[r2SCAN on HSE06 geometries] InGaZnO4 in P2/m, Li_Zn-F_O complex, Ga and Zn ordered in rows, charge +1, spin 1/2, on the O site with 3 In and 1 Zn at a mean 2.12 Å, about Cs symmetry, nucleus: In with 6 O at 2.14 to 2.24 Å, 4.58 Å from the atom with the most spin, mean of 2 alike (remark: the isotropic part lacks core polarization): isotropic part of the ¹¹⁵In hyperfine interaction = -25.4 MHz, axial component of the ¹¹⁵In hyperfine tensor, (A∥ − a_iso)/2 = 0.46 MHz
[PBEsol on HSE06 geometries] bixbyite In2O3 in Ia-3, O_i-Si_In complex, charge +2, spin 1/2, on the In site with 6 O at a mean 2.19 Å, about C1 symmetry, nucleus: In with 6 O at 2.07 to 2.49 Å, 3.09 Å from the atom with the most spin (remark: the isotropic part lacks core polarization): isotropic part of the ¹¹⁵In hyperfine interaction = -7.30 MHz, axial component of the ¹¹⁵In hyperfine tensor, (A∥ − a_iso)/2 = 2.84 MHz